An H atom (neighbours Zn at 1.79 Å (which has 4 O); nearest O at 2.00 and 2.31 Å) with the most spin in its sphere at interstitial H (charge 0; as H on metal; nearest metals Zn at 1.8 Å, Ga at 2.3 Å, Zn at 2.4 Å, Ga at 2.5 Å and Ga at 3.3 Å) in amorphous InGaZnO4 (cooled at 270 K/ps) was studied in LAK on r2SCAN geometries (remark: a learned potential made the glass; the structure isn't a minimum in HSE06; this form is never the stable one in HSE06), where its s-like net spin within the atom's PAW radius equals 0.262 electrons.